{"compound": "Nb₂AlTiC₄", "space_group": "P1̄, #2", "system": "neutral aluminum-on-niobium antisite (Al_Nb), 32-atom cell", "method": "r2SCAN+D3(BJ)-ATM", "average DOS within approximately ±0.4 eV of the Fermi level [states/eV per atom]": 0.183}